r²SCAN+D4 run on Mo5P4Te2 (space group R3m) finished: magnetic moment = 0.00 μB/atom